According to HISS, Ta2Nb4As3P3 (Cm) has a density of states within about 0.4 eV of the Fermi energy of 0.150 states/eV per atom.
At the SevenNet-0 (machine-learned potential) level, Ba3CaPt6Cu2 (R3m) shows a Voigt–Reuss–Hill shear modulus of 27.99 GPa, an E_VRH of 76.84 GPa, a frequency of the highest optical mode at Γ in the computed cell of 170.8 1/cm, a mixing energy relative to Ca2Pt3Cu and Ba2Pt3Cu in the R-3m structure of 17.28 meV/atom, a Hill-averaged Poisson ratio of 0.372 and a longitudinal sound speed in the polycrystalline material of 3.442 km/s.